Task: estimate the ωB97M-V/SMD//B3LYP-D4 result for the first transition state in the aqueous cleavage of the Ti-N bond of Ti(NH2)3-NHTi(NH2)3 (a cluster model of a nitrogen-rich nitride of Ti) by HF (3 further explicit waters, etchant at 1 mol/L, a path on which the metal first binds the new group; at this point: Ti-F forms).
Answer: Wiberg bond order of the Ti–F bond being formed 0.07